| Crystal | Case | Functional | Remark | Result |
|---|---|---|---|---|
| H–V pair (neutral atoms, isolated) | zero of energy at infinitely separated atoms, lowest electronic state obtained | scalar-relativistic CCSD(T) | not checked against measurements | potential energy of interaction with the atoms 1.2 Å apart -0.049 eV; potential energy of interaction with the atoms 1.3 Å apart -1.109 eV |
| amorphous indium gallium zinc oxide with an atomic ratio of In:Ga:Zn = 1:3:6 | O vacancy holding one H (charge 0; as H on metal; the missing O was bonded to 2 Ga and 2 Zn; nearest metals Zn at 1.8 Å, Zn at 2.2 Å, Ga at 2.7 Å, Ga at 3.1 Å and Ga at 3.4 Å) | LAK on r²SCAN geometries | not checked against measurements; a learned potential made the glass; this form is never the stable one in HSE06 | square root of the second central moment of the full EPR spectrum due to In, Ga and H hyperfine interactions 92.0 mT; RMS field spread σ$_{B}$ of the whole In, Ga and H EPR hyperfine pattern about its center of gravity (largest single-nucleus contribution excluded) 3.9 mT; participation ratio (PR) of the spin density as a fraction of a roughly 150-atom cell 0.042 |
| CCH$_{2}$CH$_{2}$CCCHCHC on Ir(111) | - | optB88-vdW//rev-vdW-DF2 | the same calculation in rev-vdW-DF2 missed its lab check | formation energy (reference species: CH$_{4}$(g), H$_{2}$(g)) 6.93 eV |
| amorphous Ga-Zn-O with Ga:Zn = 1:2 | O atom (bonded to 2 Ga and 1 Zn at 1.87 to 2.03 Å), defect-free, melt-quenched sample 1 | HSE06 on r²SCAN geometries | such values missed their lab check; a learned potential made the glass | ¹⁷O C_Q -4.27 MHz |
| bare Cu(111) slab | Br atom (bonded to Hf, and to 2 Cu of the surface; one of 2 alike) of intact adsorbed HfBr4, adsorbed at a surface density of 1.14 × 10¹⁴ per cm² | PBEsol ΔSCF on r²SCAN+rVV10 geometries | not checked against measurements | Br 3d5/2 BE shift (after adding the work function of the surface without adsorbates, reference: Br attached to Hf in HfBr$_{4}$ vapor) -2.21 eV |
| w-aluminum nitride | diffusion of the Ca$_{\mathrm{Al}}$-Va$_{\mathrm{Al}}$ complex, path: the lowest for long-range travel within one plane, charge -4 | hybrid DFT (HSE06) | the pair may not be bound; not checked against measurements | diffusion barrier 2.67 eV; activation volume for migration (positive when the barrier increases with pressure) -1.4 Å^3; ∂E$_{m}$/∂ε$_{biax}$ in the (001) plane, tensile strain positive 75 meV/%; minimum strain derivative of the migration barrier over orientations, uniaxial stress along [100] (tensile strain positive) -63 meV/%; highest change in migration barrier per unit tensile strain over all orientations, uniaxial stress along [100] 138 meV/% |
| a 5-atom Pd cluster on monolayer h-BN | lowest heaped or upright form | r²SCAN+rVV10 | - | min. d(Pd–Pd), intracluster 2.54 Å; shortest adsorbate–N(surface) distance 2.33 Å; Bader net charge on the supported cluster (positive = electron-deficient) 0.08 e; sum of the Hirshfeld spin moments of the cluster atoms 2.0 μ_B; cluster–support adhesion energy, E$_{adh}$ (gas-phase cluster fixed in the adsorbed geometry as reference, positive for binding) 2.02 eV |
| the reaction Rh(acac)(cod)* → Rh(cyclo[CH2CH2CHCHCH2CHCHCH])(acac)* + H* on Rh(111) precovered with 5.1 H per nm² | 1.57 nm² cell, acac: acetylacetonate, cod: 1,5-cyclooctadiene | harmonic transition-state theory on RPBE//rev-vdW-DF2 | may be too fast, as any rise to the separated fragments isn't counted; the reactant is unbound in this method, so this means little | log10 of the forward rate coefficient in s⁻¹ at 200 °C 1.8; log10 of the forward rate coefficient in s⁻¹ at 300 °C 3.7; log10 of the forward rate coefficient in s⁻¹ at 400 °C 5.1 |